Computed values

formula, system, method, remark, "E(-1/-2) − EV, with EV of amorphous ZrO₂ [eV]"
oxygen vacancy near the a-ZrO₂/a-Al₂O₃ interface, "in the amorphous Al₂O₃, 0.1 Å away from interface 1", HSE, one site in one model; one charge is only metastable; the glass itself may hold the carrier; this method missed its lab check, 5.20